Formula & Space group & Case & Theory & High-frequency dielectric constant with the band gap corrected to the HSE06 value & ε_static (E_g widened to the HSE06 value) \\
\hline
2H-MoS2 & P63/mmc & carriers: electrons & PBEsol, with the gap widened to HSE06's & 10.9 & 11.0 \\
AgZn₂GaSe₄ & I-4 & carriers: electrons & PBEsol, with the gap widened to HSE06's & 7.0 & 10.1 \\